When hydrogen interstitial (H_i) in a-In-Ga-Zn-O with In:Ga:Zn = 5:1:3 (168-atom supercell, sample 6, E_F at the CBM, referenced to ½H₂) is calculated with HISS (remark: a learned potential made the glass; not checked against measurements), the formation energy at the most stable site in charge state +1 is -1.30 eV and the minimum E_form over sites (q = -1, non-hydride structures omitted at q = -1) is 0.64 eV.
When interstitial H in amorphous In-Hf-Zn oxide (In:Hf:Zn = 3:1:2) (145-atom sample no. 3, Fermi level at the conduction band minimum, against ½H2) is calculated with HSE06 (relaxed in HSE06) (remark: a learned potential made the glass; not checked against measurements), the formation energy at the most stable site in charge state +1 is -0.91 eV and the minimum E_form over sites (q = -1, non-hydride structures omitted at q = -1) is 0.38 eV.
When hydrogen interstitial (H_i) in a-In-Sn-Zn-O with In:Sn:Zn = 3:1:2 (145-atom supercell, sample 2, E_F at the CBM, referenced to ½H₂) is calculated with DFT (r2SCAN) (remark: a learned potential made the glass; not checked against measurements), the formation energy at the most stable site in charge state +1 is -1.49 eV and the minimum E_form over sites (q = -1, non-hydride structures omitted at q = -1) is 1.12 eV.
When amorphous indium silicon oxide (In:Si = 14:1 in atomic ratio) with interstitial hydrogen (152-atom supercell, sample 1, E_F at the CBM, referenced to ½H₂) is calculated with DD-PBE0 (remark: a learned potential made the glass; not checked against measurements), the formation energy at the most stable site in charge state +1 is -1.14 eV, the minimum E_form over sites (q = -1, non-hydride structures omitted at q = -1) is 0.66 eV and the minimum formation energy across sites in the -1 charge state (O–H configuration with two electrons trapped nearby) is 0.94 eV.
We ran HSE06 (relaxed in HSE06) on O vacancy in amorphous In–Ga–Zn–O with a cation ratio In:Ga:Zn of 3:1:1 (168-atom supercell, sample 7, E_F at the CBM, referenced to ½O₂) (remark: a learned potential made the glass; not checked against measurements) and found that its formation energy at the most stable site in charge state +2 is 1.37 eV.